DFT results

Pt$_\text{Rh}$[0] in RhPtSi [F$\bar{4}$3m, cubic] (supercell size: 48 atoms) was studied in DFT (PBEsol), where its N(E) within ~0.4 eV of E$_{F}$ equals 0.302 states/eV per atom.
Within rVV10, Hf$_{4}$TaSe$_{5}$Te$_{5}$ [P3m1, trigonal] (remark: doubtful: the cell's symmetry or starting geometry may have kept it from a lower structure) is found to have a N(E) within ~0.4 eV of E$_{F}$ of 0.339 states/eV per atom.
Within DFT (PBEsol), Y8ON3 [C222] is found to have a N(E) within ~0.4 eV of E$_{F}$ of 0.822 states/eV per atom and a formation energy referenced to the I41/amd phases of Y$_{2}$O and Y$_{2}$N of -11.42 meV atom⁻¹.
Mg substituting for Zn in YScAgZn [F-43m] (1 in 8) was studied in DFT (PBEsol), where its N(E) within ~0.4 eV of E$_{F}$ equals 0.984 states/eV per atom.
Within r2SCAN meta-GGA, V$_\text{Pd}$[0] (next to 12 Pd) in CoPd$_{7}$ [Fm$\bar{3}$m, cubic] (supercell size: 32 atoms) (remark: doubtful) is found to have a N(E) within ~0.4 eV of E$_{F}$ of 1.024 states/eV per atom, a spin polarization P close to the Fermi level of -39.26 % and a net spin magnetisation per cell of 19.37 Bohr magnetons.
Within DFT (PBEsol), Mn$_\text{Cu}$ (site 1 of 3) in Co$_{3}$AgCu$_{3}$ [P6$_{3}$mc, hexagonal] (doped with 16.7% manganese) is found to have a N(E) within ~0.4 eV of E$_{F}$ of 0.807 states/eV per atom, a spin polarization P close to the Fermi level of -30.84 %, a net spin magnetisation per cell of 9.185 Bohr magnetons and a largest on-site spin moment of 1.638 Bohr magnetons.
Cs2BiF6 [P-3m1] was studied in r2SCAN+D3(BJ)-ATM+SOC (remark: doubtful: the average over energy may be far from the value at the Fermi level itself, and can even change the other way), where its N(E) within ~0.4 eV of E$_{F}$ equals 0.305 states/eV per atom.
Ta$_{5}$W$_{3}$ [R32, rhombohedral] was studied in HSE12s, where its N(E) within ~0.4 eV of E$_{F}$ equals 0.751 states/eV per atom.
Within WC, hexagonal diplatinum silicide is found to have a N(E) within ~0.4 eV of E$_{F}$ of 0.223 states/eV per atom.
Mg$_\text{Sn}$ (next to 10 Nb and 2 Ta) in Ta$_{2}$Nb$_{10}$Sn$_{3}$As [Pmmm, orthorhombic] (substitution level 1/6) was studied in DFT (PBEsol), where its N(E) within ~0.4 eV of E$_{F}$ equals 1.034 states/eV per atom.
Mg6InGa5 [C2/m] was studied in DFT-LDA, where its N(E) within ~0.4 eV of E$_{F}$ equals 0.347 states/eV per atom.
Within r2SCAN+SOC, PdPt$_{3}$Ge$_{2}$ [Pmc2$_{1}$, orthorhombic] is found to have a N(E) within ~0.4 eV of E$_{F}$ of 0.202 states/eV per atom.
Within r2SCAN meta-GGA, Sc3Co2Zn3 [P-62m] is found to have a N(E) within ~0.4 eV of E$_{F}$ of 0.782 states/eV per atom.
Within HSE06 hybrid DFT, Ga$_\text{Al}$ (12-fold site) in Sr$_{3}$Al$_{11}$ [C2/m, monoclinic] (substitution level 1/22) is found to have a N(E) within ~0.4 eV of E$_{F}$ of 0.323 states/eV per atom.
A neutral Pt vacancy (4-fold site) in Ca2Pt3CuAl4 [P-4m2] (30-atom cell) was studied in HSE06 hybrid DFT, where its N(E) within ~0.4 eV of E$_{F}$ equals 0.379 states/eV per atom.
Within HSE06 hybrid DFT, In substituting for Pd in CaPdRuGe2 [I-4m2] (1 in 5) is found to have a N(E) within ~0.4 eV of E$_{F}$ of 0.351 states/eV per atom.
A neutral Pd interstitial in PdNi3Se6 [R3] (30-atom cell) was studied in r2SCAN+rVV10, where its N(E) within ~0.4 eV of E$_{F}$ equals 0.562 states/eV per atom.
Within HSE06 hybrid DFT, P$_\text{C}$ (site 5 of 5) in Si$_{6}$C$_{5}$Ge [Pm, monoclinic] (doped with 5% phosphorus) is found to have a N(E) within ~0.4 eV of E$_{F}$ of 0.094 states/eV per atom.
Within DFT-LDA, MoRh6Sn [P4/mmm] is found to have a N(E) within ~0.4 eV of E$_{F}$ of 0.755 states/eV per atom.
Within HISS, Nb$_{3}$VMo$_{2}$Si$_{4}$ [Amm2, orthorhombic] is found to have a N(E) within ~0.4 eV of E$_{F}$ of 0.393 states/eV per atom and a formation energy referenced to the P4/mbm phases of Nb$_{2}$MoSi$_{2}$ and V$_{2}$MoSi$_{2}$ of 16.36 meV atom⁻¹.
A neutral Pt interstitial in Ba2Pt6GaGe [R-3m] (30-atom cell) was studied in BEEF-vdW, where its N(E) within ~0.4 eV of E$_{F}$ equals 0.405 states/eV per atom.
Within DFT-LDA, Cu10Sn5Te13I2 [Cm] (middle pair) (remark: doubtful: the average over energy may be far from the value at the Fermi level itself, and can even change the other way) is found to have a N(E) within ~0.4 eV of E$_{F}$ of 0.232 states/eV per atom.
Pb substituting for Zr (14-fold site) in Zr3AlN [Cmcm] (8.33% Pb) was studied in r2SCAN+rVV10, where its N(E) within ~0.4 eV of E$_{F}$ equals 0.525 states/eV per atom.
Within DFT-LDA, O$_\text{B}$ in titanium monoboride [Pnma, orthorhombic] (substitution level 1/16) is found to have a N(E) within ~0.4 eV of E$_{F}$ of 0.535 states/eV per atom.